Relaxed structures from a DFT study of interstitial F at the 1/2⟨111⟩ 71° mixed dislocation in Nb (Im-3m)

They can include metastable forms and reference structures, such as a clean host or a free molecule. Learned potentials proposed many of the starting structures, and made any amorphous part.

The defect in the dipole's cell (FNb414), relaxed in PBEsol with the first 219 atoms held:
415
Lattice="30.7444 0 -0.4724 1.2565 27.8429 0.4441 0 0 8.5031" pbc="T T T"
Nb 18.149 3.307 -0.14
Nb 22.319 5.407 -0.131
Nb 30.457 5.461 -0.126
Nb 26.357 7.661 -0.135
Nb 18.396 7.866 -0.108
Nb 22.403 10.064 -0.128
Nb 30.254 10.107 -0.138
Nb 18.601 12.674 -0.056
Nb 14.752 10.514 -0.018
Nb 18.715 17.519 0.042
Nb 10.872 8.431 0.123
Nb 10.966 13.136 0.099
Nb 14.827 15.341 0.065
Nb 7.105 10.689 0.186
Nb 3.557 7.941 0.307
Nb 3.998 3.44 0.402
Nb 8.165 5.905 0.442
Nb 8.289 1.437 0.559
Nb 16.674 1.158 0.729
Nb 12.51 3.631 0.707
Nb 20.915 3.177 0.809
Nb 25.023 5.361 0.81
Nb 16.885 5.607 0.83
Nb 29.027 7.71 0.813
Nb 21.031 7.76 0.818
Nb 25.02 9.994 0.808
Nb 21.147 12.513 0.847
Nb 17.26 10.335 0.872
Nb 13.279 8.176 0.956
Nb 13.538 13.018 1
Nb 17.373 15.18 0.97
Nb 9.66 15.501 1.049
Nb 13.57 17.788 1.04
Nb 17.576 19.987 1.021
Nb 13.65 22.444 1.043
Nb 9.675 10.825 1.059
Nb 5.803 12.966 1.114
Nb 17.818 24.546 1.054
Nb 13.706 26.983 1.07
Nb 6.088 8.137 1.176
Nb 2.453 5.571 1.292
Nb 2.082 10.26 1.252
Nb 6.842 3.615 1.421
Nb 11.069 1.441 1.576
Nb 15.344 3.463 1.724
Nb 11.181 5.919 1.677
Nb 19.61 5.498 1.765
Nb 23.688 7.681 1.753
Nb 15.797 7.991 1.822
Nb 27.645 10.01 1.756
Nb 19.812 10.186 1.781
Nb 12.248 10.722 1.935
Nb 16.075 12.85 1.887
Nb 19.9 15.005 1.861
Nb 8.502 8.416 1.996
Nb 8.373 13.119 2.012
Nb 12.254 15.465 1.982
Nb 16.162 17.668 1.966
Nb 12.283 20.17 1.993
Nb 16.358 22.355 1.983
Nb 12.312 24.758 1.993
Nb 16.486 26.857 2.045
Nb 4.601 10.456 2.142
Nb 0.938 7.81 2.226
Nb 5.244 5.707 2.257
Nb 9.678 3.696 2.482
Nb 13.861 1.32 2.578
Nb 18.149 3.307 2.694
Nb 22.319 5.407 2.704
Nb 30.457 5.461 2.708
Nb 14.103 5.736 2.703
Nb 26.357 7.661 2.7
Nb 18.396 7.866 2.727
Nb 22.403 10.064 2.706
Nb 30.254 10.107 2.697
Nb 14.752 10.515 2.816
Nb 18.601 12.674 2.778
Nb 10.966 13.136 2.933
Nb 14.827 15.341 2.9
Nb 18.715 17.519 2.876
Nb 10.952 17.855 2.938
Nb 14.94 20.092 2.929
Nb 10.946 22.489 2.937
Nb 15.053 24.675 2.938
Nb 10.939 27.037 2.932
Nb 10.872 8.432 2.958
Nb 7.105 10.689 3.02
Nb 3.557 7.941 3.141
Nb 3.998 3.44 3.236
Nb 8.165 5.905 3.276
Nb 8.289 1.437 3.393
Nb 12.509 3.631 3.541
Nb 16.674 1.158 3.563
Nb 20.915 3.177 3.643
Nb 25.023 5.361 3.644
Nb 29.027 7.71 3.647
Nb 25.02 9.994 3.643
Nb 16.885 5.607 3.665
Nb 21.031 7.76 3.652
Nb 17.26 10.335 3.706
Nb 21.147 12.513 3.681
Nb 13.28 8.177 3.79
Nb 13.538 13.018 3.834
Nb 17.373 15.18 3.804
Nb 9.676 10.825 3.894
Nb 5.803 12.967 3.948
Nb 9.66 15.501 3.884
Nb 13.57 17.788 3.875
Nb 17.576 19.987 3.855
Nb 13.65 22.444 3.878
Nb 17.818 24.546 3.888
Nb 13.706 26.983 3.904
Nb 6.088 8.137 4.011
Nb 2.453 5.571 4.126
Nb 2.081 10.26 4.086
Nb 6.842 3.615 4.256
Nb 11.069 1.441 4.411
Nb 11.181 5.919 4.512
Nb 15.344 3.463 4.558
Nb 19.61 5.498 4.599
Nb 23.688 7.681 4.587
Nb 27.644 10.01 4.591
Nb 19.812 10.186 4.616
Nb 15.797 7.991 4.657
Nb 16.075 12.85 4.722
Nb 19.9 15.005 4.695
Nb 8.502 8.416 4.83
Nb 12.248 10.722 4.769
Nb 8.373 13.119 4.846
Nb 12.254 15.465 4.816
Nb 16.162 17.668 4.8
Nb 12.283 20.17 4.828
Nb 16.358 22.355 4.817
Nb 12.312 24.758 4.828
Nb 16.486 26.857 4.879
Nb 4.601 10.456 4.977
Nb 5.244 5.707 5.091
Nb 0.938 7.81 5.06
Nb 9.678 3.696 5.316
Nb 13.861 1.319 5.412
Nb 18.149 3.307 5.528
Nb 22.319 5.407 5.538
Nb 30.457 5.461 5.543
Nb 14.103 5.736 5.537
Nb 26.357 7.661 5.534
Nb 22.403 10.064 5.54
Nb 30.254 10.107 5.531
Nb 18.396 7.866 5.561
Nb 18.601 12.674 5.613
Nb 14.752 10.514 5.65
Nb 14.827 15.341 5.734
Nb 18.715 17.519 5.711
Nb 10.872 8.432 5.792
Nb 10.966 13.136 5.768
Nb 10.952 17.856 5.772
Nb 14.94 20.092 5.763
Nb 10.947 22.489 5.772
Nb 15.053 24.675 5.772
Nb 10.939 27.037 5.767
Nb 7.105 10.689 5.855
Nb 3.557 7.941 5.976
Nb 3.998 3.44 6.071
Nb 8.165 5.905 6.11
Nb 8.289 1.437 6.228
Nb 16.674 1.158 6.397
Nb 12.51 3.63 6.376
Nb 20.914 3.177 6.478
Nb 25.023 5.361 6.478
Nb 16.885 5.607 6.499
Nb 29.027 7.71 6.481
Nb 21.031 7.76 6.487
Nb 25.02 9.994 6.477
Nb 17.26 10.335 6.54
Nb 21.147 12.513 6.516
Nb 13.28 8.177 6.625
Nb 17.373 15.18 6.638
Nb 9.676 10.825 6.728
Nb 13.538 13.018 6.668
Nb 9.66 15.502 6.718
Nb 13.57 17.788 6.709
Nb 17.576 19.987 6.69
Nb 13.65 22.444 6.712
Nb 17.818 24.546 6.722
Nb 13.706 26.983 6.739
Nb 6.088 8.137 6.845
Nb 5.803 12.967 6.783
Nb 2.082 10.26 6.921
Nb 2.453 5.571 6.96
Nb 6.842 3.615 7.09
Nb 11.069 1.441 7.245
Nb 11.181 5.919 7.346
Nb 15.344 3.463 7.393
Nb 19.61 5.498 7.433
Nb 23.687 7.681 7.422
Nb 27.644 10.01 7.425
Nb 19.812 10.186 7.45
Nb 15.797 7.991 7.491
Nb 19.9 15.005 7.529
Nb 12.248 10.722 7.603
Nb 16.075 12.85 7.556
Nb 16.162 17.668 7.634
Nb 8.502 8.416 7.665
Nb 8.373 13.119 7.68
Nb 12.254 15.465 7.651
Nb 12.283 20.17 7.662
Nb 16.358 22.355 7.652
Nb 12.312 24.758 7.662
Nb 16.486 26.857 7.713
Nb 4.601 10.456 7.811
Nb 5.244 5.707 7.926
Nb 0.938 7.81 7.894
Nb 13.861 1.32 8.246
Nb 9.678 3.696 8.15
Nb 14.103 5.736 8.371
Nb 10.952 17.855 8.606
Nb 14.94 20.092 8.598
Nb 10.947 22.489 8.606
Nb 15.053 24.675 8.607
Nb 10.939 27.037 8.601
Nb 22.269 0.877 -0.171
Nb 30.177 14.849 -0.193
Nb 30.583 0.983 -0.07
Nb 26.397 3.084 -0.134
Nb 26.307 12.345 -0.136
Nb 22.436 14.842 -0.075
Nb 26.293 17.026 -0.119
Nb 22.7 19.691 0
Nb 19.065 22.241 0.086
Nb 3.268 12.762 0.236
Nb 23.384 24.263 0.175
Nb 19.28 26.708 0.175
Nb 27.686 26.41 0.315
Nb 27.203 21.884 0.377
Nb 28.886 17.105 0.742
Nb 25.037 0.808 0.795
Nb 29.147 3.156 0.82
Nb 28.902 12.409 0.798
Nb 25.001 14.722 0.822
Nb 25.143 19.468 0.835
Nb 21.236 17.344 0.946
Nb 1.225 24.392 0.949
Nb 5.736 17.732 1.046
Nb 9.62 20.189 1.042
Nb 21.782 22.123 1.045
Nb 5.53 22.393 1.012
Nb 9.578 24.767 1.036
Nb 5.376 26.864 0.962
Nb 1.717 19.88 1.067
Nb 22.088 26.556 1.147
Nb 1.979 15.055 1.164
Nb 26.207 24.162 1.224
Nb 30.456 26.51 1.326
Nb 2.658 1.146 1.389
Nb 30.798 22.113 1.516
Nb 31.397 17.353 1.606
Nb 19.48 1.004 1.696
Nb 23.66 3.096 1.75
Nb 27.594 14.711 1.738
Nb 27.801 0.854 1.775
Nb 27.733 5.382 1.754
Nb 23.718 12.391 1.768
Nb 23.742 17.158 1.838
Nb 27.529 19.386 1.757
Nb 20.168 19.851 1.943
Nb 4.045 24.573 1.935
Nb 4.512 15.261 2.042
Nb 8.335 17.835 1.986
Nb 4.317 20.026 1.979
Nb 8.244 22.471 1.98
Nb 20.58 24.41 2.017
Nb 8.169 26.989 1.952
Nb 24.596 21.965 2.058
Nb 24.886 26.428 2.149
Nb 0.729 12.562 2.183
Nb 1.179 3.281 2.255
Nb 29.073 24.228 2.309
Nb 5.486 1.311 2.385
Nb 30.174 14.854 2.644
Nb 29.938 19.639 2.609
Nb 22.266 0.881 2.662
Nb 26.396 3.085 2.699
Nb 26.306 12.343 2.699
Nb 26.293 17.023 2.714
Nb 30.585 0.981 2.761
Nb 22.437 14.843 2.758
Nb 22.701 19.69 2.835
Nb 2.544 26.693 2.802
Nb 6.961 20.139 2.921
Nb 19.066 22.24 2.922
Nb 2.808 22.271 2.901
Nb 6.829 24.697 2.905
Nb 7.073 15.426 2.953
Nb 3.167 17.567 2.965
Nb 23.39 24.255 3.009
Nb 19.279 26.708 3.01
Nb 3.267 12.764 3.073
Nb 27.67 21.93 3.222
Nb 27.677 26.405 3.164
Nb 25.033 0.813 3.633
Nb 28.9 12.409 3.633
Nb 28.874 17.115 3.578
Nb 29.148 3.156 3.653
Nb 25.001 14.723 3.658
Nb 25.147 19.476 3.666
Nb 21.239 17.346 3.783
Nb 1.218 24.392 3.778
Nb 5.375 26.862 3.797
Nb 5.734 17.735 3.88
Nb 1.708 19.888 3.898
Nb 9.62 20.189 3.875
Nb 21.81 22.124 3.875
Nb 5.529 22.394 3.851
Nb 9.58 24.767 3.869
Nb 1.975 15.058 3.995
Nb 22.093 26.553 3.984
Nb 26.24 24.161 4.052
Nb 2.66 1.15 4.222
Nb 30.467 26.521 4.172
Nb 30.732 22.12 4.259
Nb 31.392 17.355 4.443
Nb 19.478 1.006 4.529
Nb 27.801 0.858 4.609
Nb 23.66 3.096 4.584
Nb 27.733 5.382 4.588
Nb 23.717 12.392 4.603
Nb 27.592 14.715 4.572
Nb 27.533 19.363 4.584
Nb 23.741 17.159 4.671
Nb 8.337 17.836 4.82
Nb 20.176 19.855 4.777
Nb 4.324 20.026 4.807
Nb 8.248 22.472 4.811
Nb 20.59 24.407 4.848
Nb 4.062 24.572 4.762
Nb 8.171 26.99 4.786
Nb 4.511 15.262 4.878
Nb 24.645 21.981 4.867
Nb 0.729 12.563 5.017
Nb 24.897 26.426 4.987
Nb 1.18 3.281 5.089
Nb 29.106 24.201 5.125
Nb 5.487 1.312 5.219
Nb 29.93 19.661 5.433
Nb 22.267 0.878 5.497
Nb 26.397 3.085 5.532
Nb 26.307 12.346 5.533
Nb 30.17 14.853 5.476
Nb 26.286 17.028 5.548
Nb 30.584 0.981 5.597
Nb 22.438 14.846 5.594
Nb 2.557 26.69 5.635
Nb 22.722 19.697 5.671
Nb 2.828 22.272 5.716
Nb 6.838 24.7 5.74
Nb 7.074 15.427 5.786
Nb 3.169 17.577 5.797
Nb 6.967 20.139 5.755
Nb 19.072 22.24 5.756
Nb 23.403 24.271 5.837
Nb 19.281 26.708 5.843
Nb 3.268 12.762 5.906
Nb 27.527 21.901 5.926
Nb 27.692 26.402 6.006
Nb 28.886 17.115 6.422
Nb 25.036 0.815 6.467
Nb 29.149 3.156 6.488
Nb 28.9 12.408 6.467
Nb 25.001 14.722 6.491
Nb 25.169 19.498 6.521
Nb 21.237 17.345 6.615
Nb 1.258 24.423 6.591
Nb 5.377 26.864 6.633
Nb 5.736 17.735 6.716
Nb 1.735 19.863 6.719
Nb 9.62 20.189 6.71
Nb 21.808 22.125 6.714
Nb 5.549 22.396 6.684
Nb 9.58 24.768 6.704
Nb 1.975 15.06 6.826
Nb 22.087 26.561 6.817
Nb 30.954 22.128 6.942
Nb 26.25 24.143 6.88
Nb 30.467 26.531 7.008
Nb 2.658 1.147 7.058
Nb 31.407 17.344 7.282
Nb 27.802 0.862 7.443
Nb 19.479 1.006 7.365
Nb 23.66 3.097 7.419
Nb 27.733 5.381 7.423
Nb 23.716 12.391 7.437
Nb 27.59 14.715 7.409
Nb 27.547 19.343 7.413
Nb 23.739 17.16 7.501
Nb 20.174 19.851 7.608
Nb 4.326 20.033 7.646
Nb 8.247 22.471 7.65
Nb 4.059 24.568 7.603
Nb 8.17 26.99 7.621
Nb 4.512 15.26 7.711
Nb 8.336 17.836 7.654
Nb 24.549 21.981 7.699
Nb 20.591 24.413 7.683
Nb 24.898 26.427 7.809
Nb 1.181 3.283 7.923
Nb 0.729 12.563 7.85
Nb 29.108 24.215 7.937
Nb 5.486 1.313 8.054
Nb 29.965 19.622 8.26
F 29.34 21.953 8.363
Nb 2.549 26.695 8.478
Nb 7.073 15.426 8.62
Nb 3.177 17.564 8.639
Nb 6.963 20.136 8.591
Nb 2.832 22.268 8.565
Nb 6.83 24.701 8.576

The defect in the dipole's cell (FNb414), relaxed in PBEsol with the first 210 atoms held:
415
Lattice="30.7444 0 -0.4724 1.2565 27.8429 0.4441 0 0 8.5031" pbc="T T T"
Nb 30.457 5.461 -0.126
Nb 26.357 7.661 -0.135
Nb 18.396 7.866 -0.108
Nb 22.403 10.064 -0.128
Nb 30.254 10.107 -0.138
Nb 18.601 12.674 -0.056
Nb 14.752 10.514 -0.018
Nb 10.872 8.431 0.123
Nb 10.966 13.136 0.099
Nb 14.827 15.341 0.065
Nb 7.105 10.689 0.186
Nb 3.264 12.769 0.234
Nb 3.557 7.941 0.307
Nb 3.998 3.44 0.402
Nb 8.165 5.905 0.442
Nb 8.289 1.437 0.559
Nb 12.51 3.631 0.707
Nb 16.885 5.607 0.83
Nb 29.027 7.71 0.813
Nb 21.031 7.76 0.818
Nb 25.02 9.994 0.808
Nb 17.26 10.335 0.872
Nb 13.279 8.176 0.956
Nb 13.538 13.018 1
Nb 9.66 15.501 1.049
Nb 13.57 17.788 1.04
Nb 9.613 20.188 1.047
Nb 13.65 22.444 1.043
Nb 9.574 24.763 1.041
Nb 9.675 10.825 1.059
Nb 5.803 12.966 1.114
Nb 5.719 17.738 1.05
Nb 13.706 26.983 1.07
Nb 6.088 8.137 1.176
Nb 2.453 5.571 1.292
Nb 2.082 10.26 1.252
Nb 6.842 3.615 1.421
Nb 11.069 1.441 1.576
Nb 15.344 3.463 1.724
Nb 11.181 5.919 1.677
Nb 19.61 5.498 1.765
Nb 23.688 7.681 1.753
Nb 15.797 7.991 1.822
Nb 27.645 10.01 1.756
Nb 19.812 10.186 1.781
Nb 12.248 10.722 1.935
Nb 16.075 12.85 1.887
Nb 8.502 8.416 1.996
Nb 8.373 13.119 2.012
Nb 4.503 15.269 2.04
Nb 12.254 15.465 1.982
Nb 8.328 17.838 1.99
Nb 12.283 20.17 1.993
Nb 8.236 22.465 1.99
Nb 12.312 24.758 1.993
Nb 8.168 26.983 1.956
Nb 4.601 10.456 2.142
Nb 0.938 7.81 2.226
Nb 5.244 5.707 2.257
Nb 5.489 1.309 2.388
Nb 9.678 3.696 2.482
Nb 13.861 1.32 2.578
Nb 30.457 5.461 2.708
Nb 14.103 5.736 2.703
Nb 26.357 7.661 2.7
Nb 18.396 7.866 2.727
Nb 22.403 10.064 2.706
Nb 30.254 10.107 2.697
Nb 14.752 10.515 2.816
Nb 18.601 12.674 2.778
Nb 10.966 13.136 2.933
Nb 14.827 15.341 2.9
Nb 10.952 17.855 2.938
Nb 6.943 20.136 2.934
Nb 14.94 20.092 2.929
Nb 10.946 22.489 2.937
Nb 6.821 24.687 2.921
Nb 10.939 27.037 2.932
Nb 10.872 8.432 2.958
Nb 7.105 10.689 3.02
Nb 7.068 15.429 2.952
Nb 3.557 7.941 3.141
Nb 3.264 12.769 3.068
Nb 3.998 3.44 3.236
Nb 8.165 5.905 3.276
Nb 8.289 1.437 3.393
Nb 12.509 3.631 3.541
Nb 29.027 7.71 3.647
Nb 25.02 9.994 3.643
Nb 16.885 5.607 3.665
Nb 21.031 7.76 3.652
Nb 17.26 10.335 3.706
Nb 13.28 8.177 3.79
Nb 13.538 13.018 3.834
Nb 9.676 10.825 3.894
Nb 5.803 12.967 3.948
Nb 9.66 15.501 3.884
Nb 5.718 17.738 3.884
Nb 13.57 17.788 3.875
Nb 9.613 20.188 3.881
Nb 13.65 22.444 3.878
Nb 9.574 24.763 3.875
Nb 13.706 26.983 3.904
Nb 6.088 8.137 4.011
Nb 2.453 5.571 4.126
Nb 2.081 10.26 4.086
Nb 6.842 3.615 4.256
Nb 11.069 1.441 4.411
Nb 11.181 5.919 4.512
Nb 15.344 3.463 4.558
Nb 19.61 5.498 4.599
Nb 23.688 7.681 4.587
Nb 27.644 10.01 4.591
Nb 19.812 10.186 4.616
Nb 15.797 7.991 4.657
Nb 16.075 12.85 4.722
Nb 8.502 8.416 4.83
Nb 12.248 10.722 4.769
Nb 8.373 13.119 4.846
Nb 12.254 15.465 4.816
Nb 8.328 17.838 4.824
Nb 12.283 20.17 4.828
Nb 8.236 22.465 4.825
Nb 12.312 24.758 4.828
Nb 8.168 26.983 4.79
Nb 4.503 15.27 4.874
Nb 4.601 10.456 4.977
Nb 5.244 5.707 5.091
Nb 0.938 7.81 5.06
Nb 5.489 1.309 5.222
Nb 9.678 3.696 5.316
Nb 13.861 1.319 5.412
Nb 30.457 5.461 5.543
Nb 14.103 5.736 5.537
Nb 26.357 7.661 5.534
Nb 22.403 10.064 5.54
Nb 30.254 10.107 5.531
Nb 18.396 7.866 5.561
Nb 18.601 12.674 5.613
Nb 14.752 10.514 5.65
Nb 14.827 15.341 5.734
Nb 10.872 8.432 5.792
Nb 10.966 13.136 5.768
Nb 7.069 15.429 5.786
Nb 10.952 17.856 5.772
Nb 6.943 20.136 5.768
Nb 14.94 20.092 5.763
Nb 10.947 22.489 5.772
Nb 6.821 24.687 5.755
Nb 10.939 27.037 5.767
Nb 7.105 10.689 5.855
Nb 3.264 12.769 5.902
Nb 3.557 7.941 5.976
Nb 3.998 3.44 6.071
Nb 8.165 5.905 6.11
Nb 8.289 1.437 6.228
Nb 12.51 3.63 6.376
Nb 16.885 5.607 6.499
Nb 29.027 7.71 6.481
Nb 21.031 7.76 6.487
Nb 25.02 9.994 6.477
Nb 17.26 10.335 6.54
Nb 13.28 8.177 6.625
Nb 9.676 10.825 6.728
Nb 13.538 13.018 6.668
Nb 9.66 15.502 6.718
Nb 5.719 17.738 6.718
Nb 13.57 17.788 6.709
Nb 9.613 20.188 6.715
Nb 13.65 22.444 6.712
Nb 9.574 24.763 6.71
Nb 13.706 26.983 6.739
Nb 6.088 8.137 6.845
Nb 5.803 12.967 6.783
Nb 2.082 10.26 6.921
Nb 2.453 5.571 6.96
Nb 6.842 3.615 7.09
Nb 11.069 1.441 7.245
Nb 11.181 5.919 7.346
Nb 15.344 3.463 7.393
Nb 19.61 5.498 7.433
Nb 23.687 7.681 7.422
Nb 27.644 10.01 7.425
Nb 19.812 10.186 7.45
Nb 15.797 7.991 7.491
Nb 12.248 10.722 7.603
Nb 16.075 12.85 7.556
Nb 8.168 26.983 7.624
Nb 8.502 8.416 7.665
Nb 8.373 13.119 7.68
Nb 4.503 15.27 7.708
Nb 12.254 15.465 7.651
Nb 8.328 17.838 7.658
Nb 12.283 20.17 7.662
Nb 8.236 22.465 7.659
Nb 12.312 24.758 7.662
Nb 4.601 10.456 7.811
Nb 5.244 5.707 7.926
Nb 0.938 7.81 7.894
Nb 5.489 1.31 8.056
Nb 13.861 1.32 8.246
Nb 9.678 3.696 8.15
Nb 14.103 5.736 8.371
Nb 7.068 15.429 8.62
Nb 10.952 17.855 8.606
Nb 6.943 20.136 8.602
Nb 14.94 20.092 8.598
Nb 10.947 22.489 8.606
Nb 6.821 24.687 8.589
Nb 10.939 27.037 8.601
Nb 22.262 0.865 -0.156
Nb 30.169 14.876 -0.206
Nb 30.591 0.995 -0.051
Nb 26.395 3.086 -0.122
Nb 18.151 3.311 -0.144
Nb 22.319 5.405 -0.133
Nb 26.314 12.344 -0.139
Nb 22.436 14.829 -0.09
Nb 18.708 17.508 0.041
Nb 19.061 22.246 0.084
Nb 23.422 24.234 0.179
Nb 19.277 26.713 0.175
Nb 27.907 21.941 0.433
Nb 27.679 26.412 0.373
Nb 16.671 1.167 0.725
Nb 28.863 17.152 0.712
Nb 25.023 0.809 0.831
Nb 20.917 3.177 0.808
Nb 29.146 3.162 0.831
Nb 25.022 5.36 0.809
Nb 28.905 12.414 0.792
Nb 21.146 12.508 0.846
Nb 25.005 14.705 0.811
Nb 25.105 19.407 0.805
Nb 21.214 17.327 0.927
Nb 17.372 15.175 0.968
Nb 17.56 19.977 1.022
Nb 21.738 22.104 1.002
Nb 5.522 22.385 1.035
Nb 1.258 24.413 0.991
Nb 5.384 26.864 0.974
Nb 1.965 15.072 1.147
Nb 1.694 19.894 1.06
Nb 17.799 24.559 1.054
Nb 26.281 24.157 1.235
Nb 22.088 26.543 1.163
Nb 2.666 1.152 1.4
Nb 30.492 26.537 1.374
Nb 30.8 22.127 1.49
Nb 31.371 17.386 1.594
Nb 19.477 1.004 1.697
Nb 27.6 14.723 1.73
Nb 27.493 19.421 1.732
Nb 27.796 0.861 1.811
Nb 23.654 3.095 1.755
Nb 27.733 5.384 1.757
Nb 23.72 12.381 1.764
Nb 23.718 17.115 1.808
Nb 19.898 14.997 1.861
Nb 20.143 19.845 1.931
Nb 24.378 21.854 1.892
Nb 16.158 17.662 1.965
Nb 4.304 20.029 1.987
Nb 16.345 22.355 1.984
Nb 20.568 24.416 2.013
Nb 4.062 24.571 1.959
Nb 16.476 26.865 2.042
Nb 0.727 12.574 2.177
Nb 24.899 26.384 2.179
Nb 1.182 3.287 2.263
Nb 29.18 24.231 2.339
Nb 29.923 19.691 2.545
Nb 30.172 14.877 2.627
Nb 22.261 0.865 2.668
Nb 26.391 3.089 2.71
Nb 18.149 3.311 2.692
Nb 22.318 5.408 2.704
Nb 26.315 12.344 2.695
Nb 22.435 14.827 2.744
Nb 26.302 17.011 2.683
Nb 30.592 0.993 2.784
Nb 22.66 19.657 2.807
Nb 2.573 26.708 2.833
Nb 18.708 17.51 2.878
Nb 19.04 22.249 2.929
Nb 2.812 22.275 2.915
Nb 15.043 24.678 2.939
Nb 3.151 17.576 2.962
Nb 23.362 24.249 3.024
Nb 19.272 26.709 3.012
F 26.054 22.411 3.145
Nb 27.687 26.428 3.203
Nb 28.176 21.931 3.365
Nb 16.671 1.164 3.561
Nb 20.914 3.178 3.642
Nb 25.021 5.362 3.645
Nb 28.907 12.415 3.627
Nb 25.01 14.703 3.648
Nb 28.873 17.156 3.552
Nb 25.076 19.352 3.623
Nb 25.029 0.824 3.654
Nb 29.145 3.163 3.665
Nb 21.148 12.51 3.682
Nb 17.372 15.177 3.804
Nb 21.221 17.334 3.765
Nb 1.267 24.423 3.821
Nb 5.384 26.864 3.81
Nb 1.704 19.891 3.901
Nb 17.557 19.977 3.857
Nb 21.785 22.111 3.87
Nb 5.524 22.385 3.871
Nb 17.79 24.559 3.89
Nb 1.966 15.069 3.981
Nb 22.08 26.54 3.999
Nb 2.667 1.155 4.234
Nb 26.354 24.286 4.229
Nb 30.492 26.551 4.211
Nb 30.841 22.133 4.344
Nb 31.376 17.381 4.434
Nb 19.48 1 4.533
Nb 27.472 19.443 4.547
Nb 27.805 0.882 4.641
Nb 23.656 3.093 4.588
Nb 27.733 5.385 4.593
Nb 23.722 12.381 4.597
Nb 27.605 14.721 4.564
Nb 19.9 15 4.695
Nb 23.73 17.114 4.653
Nb 16.157 17.663 4.801
Nb 20.149 19.855 4.768
Nb 4.301 20.029 4.824
Nb 16.344 22.355 4.819
Nb 4.057 24.572 4.793
Nb 24.627 21.918 4.892
Nb 20.583 24.402 4.851
Nb 16.474 26.864 4.877
Nb 0.728 12.573 5.012
Nb 24.894 26.452 5.027
Nb 1.182 3.288 5.098
Nb 29.166 24.259 5.2
Nb 29.896 19.717 5.378
Nb 22.264 0.862 5.51
Nb 26.397 3.095 5.548
Nb 18.15 3.31 5.525
Nb 22.32 5.405 5.537
Nb 26.315 12.343 5.53
Nb 30.17 14.876 5.464
Nb 26.309 17.022 5.514
Nb 30.596 1 5.621
Nb 22.439 14.828 5.58
Nb 22.679 19.68 5.644
Nb 18.712 17.513 5.711
Nb 2.57 26.713 5.666
Nb 3.151 17.576 5.798
Nb 19.055 22.248 5.75
Nb 2.792 22.277 5.756
Nb 23.444 24.215 5.85
Nb 15.045 24.678 5.776
Nb 19.276 26.703 5.846
Nb 27.689 26.437 6.051
Nb 27.924 21.942 6.191
Nb 16.671 1.164 6.394
Nb 28.867 17.153 6.384
Nb 25.096 19.42 6.446
Nb 25.029 0.82 6.499
Nb 20.914 3.177 6.476
Nb 29.148 3.166 6.504
Nb 25.023 5.363 6.48
Nb 28.905 12.415 6.461
Nb 21.147 12.51 6.515
Nb 25.011 14.705 6.48
Nb 17.373 15.177 6.637
Nb 21.227 17.337 6.602
Nb 5.384 26.865 6.644
Nb 1.686 19.892 6.736
Nb 17.563 19.981 6.691
Nb 21.816 22.115 6.687
Nb 5.52 22.385 6.704
Nb 1.249 24.431 6.664
Nb 17.799 24.554 6.723
Nb 1.964 15.072 6.816
Nb 22.096 26.527 6.834
Nb 26.297 24.156 6.961
Nb 30.493 26.546 7.045
Nb 2.668 1.154 7.07
Nb 30.779 22.139 7.168
Nb 31.365 17.386 7.263
Nb 19.48 1.002 7.367
Nb 23.656 3.089 7.425
Nb 27.733 5.384 7.428
Nb 23.721 12.382 7.432
Nb 27.599 14.724 7.399
Nb 27.467 19.424 7.396
Nb 27.798 0.866 7.476
Nb 19.901 15 7.527
Nb 23.726 17.12 7.478
Nb 16.158 17.662 7.633
Nb 20.157 19.849 7.596
Nb 4.055 24.57 7.628
Nb 4.299 20.032 7.658
Nb 24.699 21.925 7.686
Nb 16.348 22.355 7.654
Nb 20.594 24.413 7.677
Nb 16.478 26.865 7.711
Nb 0.727 12.574 7.847
Nb 1.183 3.288 7.934
Nb 24.904 26.406 7.854
Nb 29.151 24.237 8.02
Nb 29.891 19.713 8.21
Nb 26.29 17.026 8.355
Nb 22.684 19.681 8.477
Nb 2.566 26.707 8.503
Nb 3.148 17.58 8.63
Nb 2.797 22.276 8.592
Nb 15.047 24.678 8.609
